First-principles data

otherwise H-terminated GaN(0001) with one Si atom substituted at the nearest equivalent top-layer site not bonded to the reaction site, reaction NH2* + H* → NH3(g) (recombinative desorption) at two neighbouring top atoms (Ga-NH2 and Ga-H), θ_H = 0.75 ML, cell area 1.05 nm² / transition-state theory on r²SCAN+rVV10 (remark: this method missed its lab check on barriers; a higher saddle may lie on the way; the products lie above the transition state; the surface rearranged as it relaxed) / lg(k/s⁻¹) at 700 °C 4.9 / lg(k/s⁻¹) at 900 °C 6.5 / lg(k/s⁻¹) at 1100 °C 7.6
non-crystalline InGaZnO4 formed by cooling at 3 kelvin per picosecond, Zn atom (bonded to 4 O; to 5 O without the defect; 3.63 Å from the defect) at interstitial H (charge -1; as H on metal; nearest metals Zn at 1.6 Å, Zn at 1.7 Å, Ga at 2.7 Å, In at 2.9 Å and In at 3.3 Å) / r2SCAN (remark: not checked against measurements; a learned potential made the glass; usually not the lowest form at this charge; without the cell's charged background, about 0.2 eV higher per unit of positive charge; with the core hole its sign may differ) / initial-state chemical shift of the Zn 1s binding energy from its mean in the defect-free film -0.36 eV / Zn 1s binding energy shift without final-state effects, relative to the same atom in the absence of the defect -0.18 eV
alpha-Ca / HSE06 (remark: not checked against measurements) / resistivity–mean free path product, constant-λ approximation 12.9 ×10⁻¹⁶ Ω m²
monoclinic HfO2 [P21/c], interstitial Au / HSE06 / d_min(Au–O), q = +3 1.96 Å / d_min(Au–O), q = +1 2.05 Å / d_min(Au–O), q = -1 2.20 Å